Calculated properties

| compound | system | method | remark | quadrupole coupling C_Q of ⁷¹Ga [MHz] |
|---|---|---|---|---|
| amorphous InGaZnO4 of low density (5.24 g/cm³) | Ga atom (bonded to 5 O; 3.86 Å from the defect) at an O vacancy (charge 0; the missing O was bonded to 1 Ga and 2 Zn; nearest metals Zn at 1.4 Å, Zn at 1.6 Å, Ga at 1.6 Å, Zn at 3.5 Å and Ga at 3.6 Å) | HSE06 on r2SCAN geometries | such values missed their lab check; a learned potential made the glass; the sign means little, as η is near 1 | -8.7 |